We ran ωB97M-V/C-PCM//B3LYP-D4 on the wet-etch step in which H$_3$PO$_4$ in water breaks the Si-N bond of the SiCN cluster model SiF$_3$-NHSi(CH$_3$)$_3$ (3 further explicit waters, etchant at 1 mol/L, associative path) (remark: this method missed its lab check) and found that its Gibbs free energy change from the separated reactants to the fourth intermediate (an adduct) at 25 °C is -28.4 kJ/mol and its G(product complex) − G(separated reactants) at 25 °C is -61.1 kJ/mol.
We ran r2SCAN-D4/SMD//B3LYP-D4 on the aqueous cleavage of the Si-N bond of SiCl(OH)2-NHSiH3 (a cluster model of nitride with leftover Cl) by HF with H3PO4 (3 further explicit waters, etchant at 1 mol/L, its parts already together, associative path) (remark: this method missed its lab check) and found that its Gibbs free energy change from the separated reactants to the fourth intermediate (an adduct) at 25 °C is -17.8 kJ/mol, its G$_{rel}$ of the 5th TS (Si-N bond scission, T = 25 °C, referenced to separated reactants) is 2.7 kJ/mol and its G(product complex) − G(separated reactants) at 25 °C is -46.4 kJ/mol.
We ran PBE0-D3(BJ)/SMD//B3LYP-D4 on the aqueous cleavage of the Si-N bond of Si(NH2)2(OH)-NHSiH3 (a cluster model of silicon nitride) by OH⁻ (4 further explicit waters, etchant at 1 mol/L, associative path) (remark: this method missed its lab check) and found that its Gibbs free energy change from the separated reactants to the fourth intermediate (an adduct) at 25 °C is 25.4 kJ/mol, its free energy of intermediate 5 (adduct) at 25 °C with respect to the separated reactants is 30.6 kJ/mol, its TS6 Gibbs energy vs. free reactants (Si-N bond rupture, 25 °C) is 31.9 kJ/mol and its G(product complex) − G(separated reactants) at 25 °C is -29.9 kJ/mol.